Simulation summary

Within PBEsol on HSE06 geometries, Zn on Si's site next to interstitial O in diamond cubic Si in Fd-3m (charge -1, spin 1/2, about Cs symmetry, nucleus: Si with 4 Si at 2.36 to 2.37 Å, 5.56 Å from the atom with the most spin) (remark: the isotropic part lacks core polarization) is found to have an isotropic ²⁹Si hyperfine coupling a of -32.7 MHz and an axial ²⁹Si hyperfine coupling b (A∥ = a + 2b) of -5.13 MHz.
An O atom (bonded to 4 In; 3.76 Å from the defect) at an O vacancy holding one H (charge +1; as H on metal; the missing O was bonded to 1 In and 2 Zn; nearest metals In at 1.8 Å, Zn at 2.1 Å, Zn at 2.7 Å, In at 3.6 Å and In at 3.6 Å) in amorphous In-Zn oxide (In:Zn = 5:1) was studied in r2SCAN meta-GGA (remark: not checked against measurements; a learned potential made the glass; without the cell's charged background, about 0.2 eV higher per unit of positive charge; with the core hole its sign may differ), where its initial-state O 1s binding-energy shift (relative to its element's mean in the defect-free film) equals -0.02 eV and its initial-state O 1s binding-energy shift (relative to the same atom without the defect) equals 0.03 eV.
the reaction of [In(H2O)6]³⁺ with C2H6O2 in water to yield [In(C2H6O2)(H2O)5]³⁺ and H2O (ligand, in any protonation state: ethylene glycol) was studied in r2SCAN-D4/SMD//B3LYP-D4 with 12 explicit outer waters (remark: the same calculation in ωB97M-V/SMD missed its lab check; the method's mean absolute error on like measurements is 1.9 log units; a species may have a lower form), where its log10 of the binding constant at 25 °C equals -1.1.
Substitutional C on the Zn site (C_{Zn}) in zinc oxide (charge state +2, off-center C, free-carrier scattering neglected, defect concentration 1×10²⁰ cm⁻³) was studied in HSE06 (partly with r2SCAN force constants) + T-matrix and Boltzmann transport (remark: the same calculation in r2SCAN missed its lab check on dopants that give free carriers; the defect's scattering is probably a little low; the longest shear waves are probably too slow; rough, as an atom is too loosely held to be harmonic), where its mean phonon-defect scattering rate from the force-constant change alone (0.5 THz) equals 0.48 ns⁻¹ and its mean phonon-defect scattering rate from the force-constant change alone (1 THz) equals 26 ns⁻¹.